Q: What does PBEsol give for the band of the Ge-F stretch of F bonded to Ge (6 modes per cell) on fluorinated rutile GeO2(110), with 5.6 terminal F and 5.6 bridging F per nm² (1.1 nm² cell) (remark: not checked against measurements)?
A: The absolute IR intensity A per cell (E-field perpendicular to the surface) is 170 km/mol.

Task: estimate the rev-vdW-DF2 result for the band of the N-C stretch of CH2 bonded to C and N (mixed with the N-C stretch of CH3 bonded to N; skeletal bend at Hf bonded to three N and Si; 3 modes per cell) at the reacting site after the step Si-H* + Hf(NEtMe)4 → Si-Hf(NEtMe)3* + HNEtMe on Si(111), with one H on each top Si atom (1.2 nm² cell) (remark: not checked against measurements; the product may have lower forms).
Answer: absolute IR intensity A per cell (E-field perpendicular to the surface) 9.6 km/mol

Q: What does PBEsol give for the band of the bend of OH bonded to Si (mixed with the Si-O stretch of OH bonded to Si; the higher in wavenumber of 2 such; one mode per cell) at the reacting site before the step O-H* + O-HfCl3* → (O)2HfCl2* + HCl (earlier: HfCl4 binds at O-H and loses Cl as HCl) on a-SiO<sub>2</sub> (4.1 OH/nm²) (1.5 nm² cell) (remark: not checked against measurements; one small patch, and a learned potential made the glass)?
A: The absolute IR intensity A per cell (E-field perpendicular to the surface) is 11 km/mol.

Q: What does r²SCAN+rVV10 give for the band of the Mo-Cl stretch of Cl bonded to Mo (mixed with the skeletal bend at Mo bonded to Cl and three O; one mode per cell) at the reacting site after the step O-H* + MoO2Cl2 → O-MoO2Cl* + HCl on hydroxylated bixbyite In2O3(111), with 3.4 bridging OH per nm² (1.8 nm² cell) (remark: not checked against measurements; the product may have lower forms)?
A: The absolute IR intensity A per cell (E-field perpendicular to the surface) is 68 km/mol.

Q: What does rev-vdW-DF2 give for the band of the antisymmetric C-H stretch of CH3 bonded to N (the higher in wavenumber of 2 such; one mode per cell) at the reacting site after the step SiMe3(NMe2) → SiMe3* + NMe2* on clean (-111) facet of m-HfO<sub>2</sub> (1.3 nm² cell) (remark: not checked against measurements; the product may have lower forms)?
A: The absolute IR intensity A per cell (E-field perpendicular to the surface) is 3.6 km/mol.

Q: What does r²SCAN+rVV10 give for the band of the Si-Si stretch of SiH2 bonded to Si (one mode per cell) at the reacting site after the step Si2H6(g) → Si2H5* + H* (at the two atoms of one dimer (bare Si and bare Si)) on clean Si0.75Ge0.25(001)-2×1 (2.4 nm² cell) (remark: not checked against measurements; this method's intensities are noisy on Si and Ge, and weak ones by twofold or more; the product may have lower forms)?
A: The absolute IR intensity A per cell (E-field perpendicular to the surface) is 1.2 km/mol.

Task: estimate the r²SCAN+rVV10 result for the band of the C-H stretch of CH3 bonded to N (the highest in wavenumber of 3 such; one mode per cell) at the reacting site after the step N-H* + HfCp(NMe2)3 → N-Hf(C5H5)(NMe2)2* + HNMe2 on β-Si3N4(0001) with 6.0 NH2 and 6.0 NH per nm² (1.5 nm² cell) (remark: not checked against measurements; the product may have lower forms).
Answer: absolute IR intensity A per cell (E-field perpendicular to the surface) 3.1 km/mol

Q: What does PBEsol give for the band of the antisymmetric Si-H stretch of SiH3 bonded to Si (one mode per cell) at the reacting site after the step Si2H6(g) → Si2H5* + H* (at two bonded surface atoms (bare Ge and bare Ge)) on otherwise H-covered Ge(110) (1.4 nm² cell) (remark: not checked against measurements; the product may have lower forms)?
A: The absolute IR intensity A per cell (E-field perpendicular to the surface) is 0.3 km/mol.

Task: estimate the r²SCAN+rVV10 result for the band of the Zr-O stretch of OH bonded to Zr (3 modes per cell) on OH-covered monoclinic ZrO<sub>2</sub>(-111) (2.3 terminal OH nm⁻², 2.3 bridging OH nm⁻², 2.3 H<sub>2</sub>O nm⁻²) (1.3 nm² cell) (remark: not checked against measurements; less sure, as it couples to atoms that were held).
Answer: absolute IR intensity A per cell (E-field perpendicular to the surface) 56 km/mol

Q: What does r²SCAN+rVV10 give for the band of the O-H stretch of OH bonded to three La (8 modes per cell) on hydroxylated hexagonal La<sub>2</sub>O<sub>3</sub>(0001) surface with 10.0 OH/nm² (1.2 nm² cell) (remark: not checked against measurements; one of several forms of this termination)?
A: The absolute IR intensity A per cell (E-field perpendicular to the surface) is 48 km/mol.

Task: estimate the r²SCAN+rVV10 result for the band of the antisymmetric C-H stretch of CH3 bonded to N (the higher in wavenumber of 2 such; 3 modes per cell) at the reacting site after the step Si-H* + Hf(NMe2)4 → Si-Hf(NMe2)3* + HNMe2 on H/Si<sub>0.5</sub>Ge<sub>0.5</sub>(100)-(2×1) with two H per dimer (one on each atom) (1.2 nm² cell) (remark: not checked against measurements; this method's intensities are noisy on Si and Ge, and weak ones by twofold or more; one random arrangement of the alloy; the product may have lower forms).
Answer: absolute IR intensity A per cell (E-field perpendicular to the surface) 4.8 km/mol

Task: estimate the rev-vdW-DF2 result for the band of the Mo-F stretch of F bonded to Mo (one mode per cell) at the reacting site after the step O-MoF5* + H2O → O-MoF4(OH)* + HF (earlier: MoF6 binds at O-H and loses F as HF) on hydroxylated α-Al2O3(0001), with 15.3 bridging OH per nm² (1.4 nm² cell) (remark: not checked against measurements; the product may have lower forms).
Answer: absolute IR intensity A per cell (E-field perpendicular to the surface) 13 km/mol

Task: estimate the rev-vdW-DF2 result for the band of the rock of SH2 bonded to Zn (mixed with the wag of SH2 bonded to Zn; the higher in wavenumber of 2 such; one mode per cell) on H<sub>2</sub>S/zb-ZnS(110) (one molecule per top-layer Zn, 1/3 dissociated into SH and H) (1.2 nm² cell) (remark: not checked against measurements).
Answer: absolute IR intensity A per cell (E-field perpendicular to the surface) 0.0 km/mol